K2MgCoH6 (space group P-3m1), at 10 GPa / hybrid DFT (HSE06) / volume 10.7 Å³/atom